Computed values

compound & case & method & result \\
\hline
Hf(CH$_3$O)$_4$ + PH$_3$ → Hf(CH$_3$O)$_3$(PH$_2$) + CH$_3$OH TS (protolysis, gas phase) & on the S = 0 spin surface & ωB97X-D3(BJ) & interatomic distance R(Hf-O) of the cleaving bond 2.13 angstrom; bond order (Mayer) of the Hf–O bond undergoing cleavage 0.56; interatomic distance R(H-P) of the cleaving bond 1.74 angstrom; bond order (Mayer) of the H–P bond undergoing cleavage 0.50; d(Hf–P) of the forming bond 2.97 angstrom; Mayer bond order of the forming Hf-P bond 0.41 \\
Hf-O cleavage TS with OH⁻ in water, Hf(OH)$_3$-OHf(OH)$_3$ cluster model of HfO$_2$ & 6 further explicit waters, etchant at 1 mol/L, hydrolysis; at this point: Hf-O breaks & B3LYP-D4/C-PCM & Hf–O_LG distance (LG: leaving group) 2.990 angstrom; magnitude of the imaginary frequency ν‡ 74 cm^-1 \\